Calculated properties

According to SevenNet-l3i5 (machine-learned potential), rhombohedral ordered AlP0.5As0.5 (#160) (-0.5% biaxial strain parallel to (0001)) has a volume of 22 Å³/atom.
According to LDA, cubic perovskite cesium tribromogermanate has a volume of 31 Å³/atom.